Calculated properties

formula; symmetry; system; theory; result
WSe2; -; primary knock-on tungsten atom, 2H polytype (6 Se neighbours), 150-atom box at 0 K on the r2SCAN+rVV10 lattice, knock-on velocity parallel to [1 -0.71 -0.29 -0.73], 24° from head-on at a bonded neighbour, clearing the Se atom 2.3 Å ahead by 1.0 Å; r2SCAN molecular dynamics; "maximum kinetic energy of any atom other than the PKA at a recoil energy of 29.7 eV 12.7 eV; maximum kinetic energy of any atom other than the PKA at a recoil energy of 32.6 eV 14.1 eV; maximum kinetic energy of any atom other than the PKA at a recoil energy of 35.7 eV 15.5 eV"
hexagonal SiC; P63mc; primary knock-on silicon atom, 4H polytype, PKA on one of the inequivalent sites, coordinated by 4 C, 192-atom supercell at 0 K, recoil direction about 3° from [0001] and 3° from the direction to a bonded neighbor, impact parameter 0.1 Å with the C atom 1.9 Å ahead; r2SCAN molecular dynamics; maximum kinetic energy of any atom other than the PKA at a recoil energy of 74 eV 50.0 eV
cubic BN; F-43m; primary knock-on boron atom, primary knock-on atom with 4 bonds to N, directed along [-1 0.15 0.55], 46° from head-on with a bonded neighbor, aimed 0.7 Å wide of the N atom 2.9 Å ahead, 184-atom system at 0 K; r2SCAN molecular dynamics; "maximum kinetic energy of any atom other than the PKA at a recoil energy of 35.7 eV 8.8 eV; maximum kinetic energy of any atom other than the PKA at a recoil energy of 42.8 eV 13.8 eV; maximum kinetic energy of any atom other than the PKA at a recoil energy of 51.4 eV 20.2 eV; maximum kinetic energy of any atom other than the PKA at a recoil energy of 61.6 eV 27.8 eV; maximum kinetic energy of any atom other than the PKA at a recoil energy of 74 eV 36.2 eV; maximum kinetic energy of any atom other than the PKA at a recoil energy of 88.7 eV 44.3 eV"
AlF3; -; primary knock-on aluminum atom, α-AlF3, 6-fold F-coordinated knock-on atom, 176-atom supercell, 0 K, kick direction about 3° from [10-10], 40° from the nearest bond, impact parameter 1.1 Å to the F atom 1.4 Å ahead; r2SCAN molecular dynamics; "maximum kinetic energy of any atom other than the PKA at a recoil energy of 11.9 eV 2.4 eV; maximum kinetic energy of any atom other than the PKA at a recoil energy of 14.3 eV 2.9 eV; maximum kinetic energy of any atom other than the PKA at a recoil energy of 17.2 eV 3.3 eV; maximum kinetic energy of any atom other than the PKA at a recoil energy of 20.6 eV 3.8 eV; maximum kinetic energy of any atom other than the PKA at a recoil energy of 24.8 eV 4.3 eV; maximum kinetic energy of any atom other than the PKA at a recoil energy of 29.7 eV 4.8 eV"